DFT results

Formula; Case; Functional; Remark; Wave number (harmonic) [cm⁻¹]
α-cristobalite SiO2(101) with 4.9 single silanols per nm²; "gain peak (mostly the antisymmetric C-H stretch of CH3 bonded to N; the higher in wavenumber of 2 such) in the infrared difference spectrum (after less before, reacting groups only, field normal to the surface, 20 cm-1 line width) of the step O-H* + HfCp(NMe2)3 → O-Hf(C5H5)(NMe2)2* + HNMe2, 1.6 nm² cell"; r2SCAN+rVV10; "such values missed their lab check in r2SCAN+rVV10; the product may have lower forms"; 3109